With r²SCAN+rVV10, we obtain for o-HfO2 (Pca2₁, polar) with 3.12% of O sites vacant and uncompensated ((111) film at 0% biaxial strain, Hf32O62 cell, lowest unconstrained path found for polarization reversal in 32 formula units) (remark: not checked against measurements; a path that begins at a vacancy wasn't tried) an energy barrier to polarisation reversal, ΔEb of 53.6 meV per formula unit.
With r²SCAN+rVV10, we obtain for SiMe3Cl adsorbed on a free monolayer of MoSe2 (coverage 0.66 per nm², intact) a net atoms-in-molecules (Bader) charge on the adsorbate of -0.01 e and a vacuum-level change caused by the adsorbate of -0.28 eV.